Calculated properties

uncovered (111) face of CoSi2 with a terminal silicon–cobalt–silicon trilayer, In atom (in CH3In; bonded to C, and to 3 Si and 3 Co of the surface) of reacted InMe3 (split into CH3In (on Co and Si), CH3 (on Co and Si) and CH3 (on Si)), θ = 0.91 nm⁻²
functional: r2SCAN+rVV10
remark: other products may be lower
interatomic distance between bonded In and C atoms: 2.16 angstrom
minimum In–Si bond distance to the substrate: 2.71 angstrom
maximum In–Si bond distance to the substrate: 2.73 angstrom
minimum In–Co bond distance to the substrate: 2.90 angstrom
maximum In–Co bond distance to the substrate: 3.05 angstrom
perpendicular height above the outermost heavy atom of the adsorbate-free substrate: 1.5 angstrom